## tetragonal HfTa2P [I-4, tetragonal]
DFT-r2SCAN results
volume per atom: 17 Å3/atom

## tetragonal AgCuZnSiTe4 [I-4, tetragonal]
r2SCAN+rVV10 results
density: 5.81 g/cm3
energy relative to the most stable decomposition products: 3 meV atom⁻¹
atomization energy per atom: 3.18 eV atom⁻¹

## rhombohedral Hf6ON [R-3, rhombohedral]
DFT-r2SCAN results
phonon mean free path at 50% cumulative lattice thermal conductivity at 300 K (BTE, r2SCAN): 41.3 nm
r2SCAN BTE 4ph share of heat-carrying phonon scattering at T = 300 K: 6.5 %

## Ta3Se [P4/nmm]
r2SCAN+rVV10 results
magnetization M: 0.0 μB per atom

## Cs2NaVO4 [P21/m]
r2SCAN+rVV10 results
κ_lat along the a axis at 300 K from the phonon Boltzmann equation in r2SCAN: 1.05 W/m·K
lattice contribution to the thermal conductivity along b at 300 K (Boltzmann transport, r2SCAN meta-GGA): 1.15 W/m·K
c-axis κ_lat at 300 K from first-principles Boltzmann transport (r²SCAN): 0.94 W/m·K
phonon mean free path at 50% cumulative lattice thermal conductivity at 300 K (BTE, r2SCAN): 13.1 nm
isotopically pure average lattice thermal conductivity at 300 K (r2SCAN, BTE): 1.05 W/m·K
r2SCAN BTE 4ph share of heat-carrying phonon scattering at T = 300 K: 23.2 %

## TiTaSbO6 [P-1], gap: HSE06, wavelength: 266, period: 100, width: 30, height: 292
Meep, on r2SCAN with the gap of HSE06 results
ER of the wire-grid polarizer (WGP) at 266 nm: 21.4 dB
transmission of the wire grid at 266 nm: 46 %

## orthorhombic YCoGa2 [Cmmm, orthorhombic], (131) slab
r2SCAN+rVV10 results
E_surf: 1.6 J m⁻²

## MgCdSeS [P3m1]
DFT-r2SCAN results
compression modulus: 54 GPa

## monoclinic Cu2Ti3O8 [C2/m, monoclinic]
Boltzmann equation in r2SCAN+U results
remark: without scattering by spins
ratio of maximum to minimum directional lattice thermal conductivity at 300 K from the Boltzmann transport equation with r2SCAN+U: 1.46
smallest principal value of the lattice thermal conductivity tensor at 300 K from the Boltzmann transport equation with r²SCAN+U: 2.98 W/m·K
average lattice thermal conductivity at 300 K (r2SCAN+U): 3.77 W/m·K

## orthorhombic BaP4Te2 [Pnma, orthorhombic]
derived from AMSET without the carriers' screening of phonons (r2SCAN's bands fitted to HSE06's, with spin-orbit coupling), and from the phonons' Boltzmann equation (r2SCAN+rVV10) results
peak n-type ZT at 600 K with the lattice thermal conductivity scaled from 300 K: 0.187

## Li4Co3Sn3Nb2O16 [Cm]
r2SCAN+U results
shear modulus G: 63 GPa
modulus of elasticity in tension: 164 GPa

## tetragonal NbIn [P4/mmm, tetragonal]
DFT-r2SCAN results
compression modulus: 137 GPa

## Sr2Bi2S5 [P-3m1]
DFT-HSE06 results
computed energy gap: 1.8 eV

## Zr3WN6 [Cmc21]
DFT-r2SCAN results
compression modulus: 188 GPa

## trigonal RbPbIO6 [P312, trigonal]
DFT-HSE06 results
computed E_g^dir: 3.27 eV
computed SOC-corrected band gap: 3.20 eV
density: 5.28 g/cm3
energy relative to the most stable decomposition products: 30 meV atom⁻¹

## CdZn4Te5 [I-4m2]
r2SCAN+rVV10 results
κ_L along the highest-κ direction at 300 K (r2SCAN, BTE): 7.39 W/m·K